Q: What does r²SCAN+rVV10 give for a phosphorus-on-selenium substitution (P_Se) in ordered Mg0.5Zn0.5Se [P-4m2, tetragonal] (alloy with ordered site occupancies)?
A: The distance from the P atom to its nearest neighbour, Se (charge +2) is 2.30 Å and the displacement of the P atom from the lattice site (charge +2) is 1.19 Å.

Q: What does DFT-HSE06 give for interstitial phosphorus (P_i) in ordered Mg0.125Zn0.875Se [F-43m, cubic] (alloy with ordered site occupancies) (remark: the guest may have taken a host atom's site)?
A: The distance from the P atom to its nearest neighbour, Se (charge +3) is 2.27 Å.